Computed values

Within DFT-r2SCAN, ordered Na0.8Li0.2F in I4/mmm (+2% biaxial strain in the (001) plane) is found to have an E_strained − E_unstrained of 3.484 meV per atom and an average in-plane stress (tensile positive) of 2.317 GPa.
Nb2Se3 in P2_1/m (+2.4% uniaxial strain along [100]) was studied in PET-OMAD-S (machine-learned potential), where its E_strained − E_unstrained equals 2.959 meV per atom and its longitudinal stress in uniaxial tension (+) or compression (−) equals 1.922 GPa.
Ni6PtFe in P4/mmm (+1.5% biaxial strain in the (001) plane) was studied in EAM (force field), where its E_strained − E_unstrained equals 2.174 meV per atom and its average in-plane stress (tensile positive) equals 1.947 GPa.
Al3Zr4C6 in P6_3/mmc (+1% uniaxial strain along [11-20]) was studied in PET-OMat-S (machine-learned potential), where its E_strained − E_unstrained equals 1.344 meV per atom and its longitudinal stress in uniaxial tension (+) or compression (−) equals 3.431 GPa.